Calculated properties

Calculations on a neutral Sc vacancy (12-fold site) in Sc2Co12P7 (space group P-6) (42-atom cell) with r2SCAN yield a total magnetic moment per cell of 9.759 Bohr magnetons and a largest single-site spin moment (m_max) of 1.128 Bohr magnetons.
Calculations on Co substituting for V in tetragonal zircon BiVO4 (space group I41/amd) (1 in 6) with r2SCAN+rVV10 yield a total magnetic moment per cell of 4 Bohr magnetons and a largest single-site spin moment (m_max) of 2.577 Bohr magnetons.
With r2SCAN, we obtain for a P dopant on a Se site in PbB2Se4 (space group I422) (1 in 16) a total magnetic moment per cell of 1 Bohr magnetons and a largest single-site spin moment (m_max) of 0.235 Bohr magnetons.
With r2SCAN+rVV10, we obtain for P substituting for Se (site 1 of 2) in Pb8S5Se3 (space group P2/m) (1 in 6) (remark: doubtful) a total magnetic moment per cell of 0.333 Bohr magnetons and a largest single-site spin moment (m_max) of 0.101 Bohr magnetons.